Simulation summary

Formula & System & Functional & Remark & log10 γ (γ = reaction probability per collision) at 250 °C \\
\hline
clean TiN (100) facet & reaction [C6H5N]H* + ZnEt2 → [C6H5N]ZnEt* + C2H6 (ZnEt2 = diethylzinc) at a full inhibitor layer of aniline (bound by aniline → C6H6N* + ½ H2; 4.5 per nm²), less one molecule per cell,, 1.78 nm² supercell, gas pressure 10 Pa & transition-state theory on r²SCAN+rVV10 & not checked against measurements; with estimated vibrations & -10.4 \\
amorphous SiO$_2$ with 4.1 × 10¹⁴ F atoms/cm² & reaction Ru(PhEt)(Et-chd) → Ru(PhEt)* + Et-chd (Ru(PhEt)(Et-chd) = (1-ethyl-1,4-cyclohexadiene)(ethylbenzene)ruthenium), 1.45 nm² supercell, gas pressure 10 Pa & transition-state theory on rev-vdW-DF2//r²SCAN+rVV10 & this method missed its lab check on sticking probabilities; a higher saddle may lie on the way; a lower path may exist; a structure isn't fully relaxed; an unconfirmed saddle; an upper limit; one patch of a glass that a learned potential made; the slab has a lower form & -27.2 \\
clean a-HfO$_2$ surface & reaction Mo(PhEt)2 → Mo(PhEt)* + PhEt (Mo(PhEt)2 = bis(ethylbenzene)molybdenum), 1.19 nm² supercell, gas pressure 10 Pa & transition-state theory on ωB97M-V//r²SCAN+rVV10 & r2SCAN+rVV10 missed its lab check on sticking probabilities; a higher saddle may lie on the way; a lower path may exist; an unconfirmed saddle; an upper limit; one patch of a glass that a learned potential made & -9.8 \\
clean W(110) surface & reaction Mo(CO)6 → Mo(CO)5* + CO* at a full inhibitor layer of trimethoxy(phenyl)silane (bound by SiPh(OMe)3 → SiC9H13O3* + ½ H2; 1.3 per nm²), less one molecule per cell,, 1.48 nm² supercell, gas pressure 10 Pa & transition-state theory on optB88-vdW//r²SCAN+rVV10 & not checked against measurements; an upper limit; with estimated vibrations & 0.0 \\